Computed values

r2SCAN+D3(BJ)-ATM run on Ti2AlCuO6 (R3, no. 146), -2.25% biaxial strain in the (0001) plane finished: energy difference ΔE with respect to the unstrained lattice = 14.03 meV per atom, mean in-plane normal stress in the tension-positive convention = -10.68 GPa